Computed values

With HSEsol, we obtain for Pb2MgZnSe4 (Pmmm) a computed band gap of 0.00 eV.